Simulation summary

We ran RPBE//rev-vdW-DF2 on the reaction 2 Ni(iPr-amd)2(g) + 5 Al(CH3)3(g) → Ni2Al3(s) + 2 Al(iPr-amd)(CH3)2(g) + 2 CH3CHCH2(g) + 2 CH3CCH(g) + 2 CH3CN(g) + 2 CH2NH(g) + 4 C2H2(g) + 23/2 H2(g) + CH4(g) (iPr-amd: N,N'-diisopropylacetamidinate) (remark: this method missed its lab check, putting depositions too far uphill) and found that its ΔE_elec of reaction is 12.68 eV, its free energy change of the reaction at 200 °C, 1 bar of each gas is -2.43 eV, its free energy change of the reaction at 300 °C, 1 bar of each gas is -4.99 eV and its free energy change of the reaction at 400 °C, 1 bar of each gas is -7.56 eV.
When Al(CH₃)Cl* → Al(CH₃)* + Cl* on the Al-terminated D0₂₃ ZrAl₃(110) surface is calculated with optB88-vdW//rev-vdW-DF2 (remark: the same calculation in rev-vdW-DF2 missed its lab check), the forward barrier Ea,fwd, referenced to the adsorbed reactant is 0.13 eV.
We ran r2SCAN+rVV10 on initially bare Au(100), after adsorbing 5.9 I per nm² (1.34 nm² cell) and found that its initial mean Bader charge of surface Au later bonded to 1 added I is -0.05 e, its mean Bader charge of surface Au bonded to 1 added I, after modification is 0.04 e, its average initial length of the Au–Au back bonds left unbroken by the modification, for surface Au atoms that bond to 1 added I is 2.891 Å and its mean bond distance from surface Au carrying 1 added I to its back-bonded Au neighbours, intact bonds, after modification is 2.900 Å.
When Si₃H₈* → SiH₃SiHSiH₃* + H* on Mo₃Si(110), Si-terminated, 3.0 CO nm⁻² precoverage (1.35 nm² cell) is calculated with harmonic transition-state theory on optB88-vdW//rev-vdW-DF2 (remark: the same calculation in rev-vdW-DF2 missed its lab check on clean surfaces' barriers; an adsorbate has partly split), the log10 of the reverse rate coefficient in s⁻¹ per surface site at 300 °C, for unit coverages of the reacting species is 7.4.
We ran r2SCAN-D4/SMD//B3LYP-D4 on the Si–O bond cleavage of SiH(CH₃)₂–OSiH₃ by HF together with H₃O⁺ in aqueous solution (cluster model of a silylated oxide or low-k dielectric film) (3 further explicit waters, etchant at 1 mol/L, its parts already together, direct path with no adduct) (remark: this method missed its lab check) and found that its Gibbs free energy barrier at 25 °C (largest rise from the reactants or any preceding minimum) is 71.5 kJ mol⁻¹ and its lg(k/s⁻¹) per bond from Eyring theory at 25 °C and c(preassociated etchant) = 1 mol/L is 0.3.
When substitutional osmium on the zirconium site in monoclinic zirconia in P2₁/c, #14 (charge +2, spin 1, about C1 symmetry, nucleus: Zr with 7 O at 2.04 to 2.27 Å, 3.46 Å from the atom with the most spin) is calculated with r2SCAN on HSE06 geometries (remark: hardly checked against measurements for such a metal; the isotropic part is numerically unsure by about 3 MHz; the isotropic part lacks core polarization; in a test radical the isotropic part was over 25% off the all-electron value), the ⁹¹Zr isotropic hyperfine coupling constant is -5.97 MHz.
When an O atom (bonded to 1 In and 3 Zn; 2.58 Å from the defect) at interstitial H (charge +1; as a hydroxyl; nearest metals Zn at 2.4 Å, Zn at 2.5 Å, In at 2.5 Å, Ga at 2.7 Å and In at 2.7 Å) in a-In–Ga–Zn–O with cation ratio In:Ga:Zn = 2:1:3 is calculated with HSE06 on r2SCAN geometries (remark: such values missed their lab check; a learned potential made the glass; includes a lasting rearrangement of the glass), the ¹⁷O C_Q is 2.33 MHz.
We ran ωB97X-D3(BJ) on gaseous SbCl2(OtBu)⁺ (doublet, cation of: (tert-butoxo)dichloroantimony) (remark: the ion is at best metastable) and found that its maximum Hirshfeld Nα − Nβ on one Cl atom is 0.02 and its sum of Hirshfeld atomic spin populations over the tert-butoxido ligand is 0.95.